crystal	space group	theory	Drude plasma frequency [eV]	root-mean-square Fermi velocity [×10⁵ m/s]	bulk resistivity × electron mean free path [×10⁻¹⁶ Ω m²]	minimum plasma frequency [eV]	maximum plasma energy ħω_p [eV]	resistivity scaling figure of merit ρλ for the best axis [×10⁻¹⁶ Ω m²]
Zr4InC2Sb	P-6m2	r2SCAN	4.14	5.91	17.1	2.25	4.82	12.8
LaAmO4	R-3m	r2SCAN	1.53	1.84	45.3	0.32	1.86	30.7
NiAuIn4	P4/mmm	r2SCAN	7.01	10.8	11.1	6.55	7.23	10.5
RuCuZn3	Cmcm	r2SCAN	4.24	4.91	14.5	3.90	4.56	12.1
MnCuGaAl	Pmmm	r2SCAN	6.38	7.85	10.6	6.06	6.88	9.17
Pd4PtSn10	R-3m	r2SCAN	5.62	9.11	14.9	5.04	5.88	13.5
YTi3Bi4	Fmmm	r2SCAN	2.41	3.76	33.5	1.26	3.10	20.0
MgPd9Ga2	P4/mmm	r2SCAN	4.44	3.58	10.3	4.07	4.62	9.75
Sr3Ni2Zn2As4	P-3m1	r2SCAN	2.95	4.07	27.9	0.14	3.61	18.6
KLiUSe3	P21/m	r2SCAN+rVV10	0.60	0.80	172	0.06	0.98	86.5
Ce2PH4	R-3m	r2SCAN	0.37	0.38	150	0.16	0.44	107
Ca2Au4Zn3Sn	P-4m2	r2SCAN	4.87	6.82	15.6	3.77	5.33	12.8
LaNi2RhGa4	R-3m	r2SCAN	3.98	5.04	16.2	2.66	4.50	13.2
AuInSn	P42/mmc	r2SCAN	6.56	10.9	13.0	6.25	6.71	12.4
SmTiGe	I4/mmm	r2SCAN	2.48	3.54	30.8	1.75	2.77	24.7
CuAu8In2	Immm	r2SCAN	7.16	10.7	10.6	6.76	7.57	10.0
AgCu2PdF8	C2/m	r2SCAN+U	0.92	1.27	78.8	0.20	1.46	33.7
Sc4CuAl3	P4/mmm	r2SCAN	3.30	3.47	18.5	3.29	3.31	17.2
Ca3Pt4Zn7	C2/m	r2SCAN	3.94	5.27	18.3	3.14	4.95	12.4
ScRh2Sb	I4/mmm	r2SCAN	2.79	3.75	27.3	1.86	4.05	15.4
ZrTi2W	P4/mmm	r2SCAN	4.93	3.23	6.92	3.97	5.34	5.84
LaMnAgSi2	I-4m2	r2SCAN	3.46	4.73	22.3	3.40	3.56	18.1
Ca4Ni3Ga	Pmm2	r2SCAN	3.14	3.82	21.2	1.38	4.08	12.0
La2Pd4Ge3Bi	P-4m2	r2SCAN	4.37	5.31	14.3	3.03	4.90	11.7